DFT results

Formula; Space group; Case; Method; Remark; Hole eff. mass (directional harmonic avg.) [mₑ]
trigonal Ge2SbAsTe5; P3m1, trigonal; -; revPBE; doubtful: the gap is so narrow that the bands may be inverted; 0.036
TaSbO5; I4mm; at 7.5 GPa; DFT-PBE; doubtful; 1.549